Calculated properties

compound & system & method & remark & isotropic C-13 hyperfine parameter of the atom with the largest spin population, charge 0 [MHz] \\
\hline
near-interfacial interstitial H in a stack of nitrided SiO2 on the polar faces of 4H-SiC & 1.2 Å into the amorphous SiO2 from interface 2, the C face, (000-1), of 4H-SiC against nitrided SiO2, bonded to 1 N at charge +1, bonded to 1 O at charge -1 & HSE06 & one site in one model; the H stays a proton, with its electrons on the stack's own atoms; this method missed its lab check & 118.6 \\